Calculated properties

Sc2AsTe in P63/mmc (-3% biaxial strain in the (0001) plane) was studied in HSE06, where its calculated band gap equals 0.00 eV.
Zr2CuSn in P4/mmm (on the lattice of Ti2CuSn) was studied in LAK, where its calculated band gap equals 0.00 eV.
Within HSE06, CdBe3STe3 in R3m is found to have a calculated band gap of 2.43 eV.
Within HSE06, CdHg2Se3 in Cmc21 is found to have a calculated band gap of 0.45 eV.
Within HSE06, AuNiZr<sub>2</sub> in No. 99 is found to have a calculated band gap of 0.00 eV.
Pb2CdI6 in P-31m (-1.5% biaxial strain in the (0001) plane) was studied in DD-RSH-CAM, where its calculated band gap equals 3.64 eV.
Within r²SCAN, ordered CdAl<sub>0.75</sub>Ga<sub>0.25</sub>AsO in No. 1 (on the lattice of Mg4Al3GaAs4O4) is found to have a calculated band gap of 0.96 eV.
Within PBEsol, ordered Si<sub>1.5</sub>Ge<sub>0.5</sub>C<sub>3</sub> in No. 8 is found to have a calculated band gap of 0.47 eV.